Computed values

Crystal  Space group  Theory  Remark  Energy of mixing ΔE_mix (reference states: Ti₂PdTe₃Se₃ and PdPt₂Te₃Se₃, both in space group R3) [meV/atom]
rhombohedral TiPdPtTe₃Se₃  No. 146  r²SCAN  doubtful: it includes the strain energy of another functional's geometry  39.23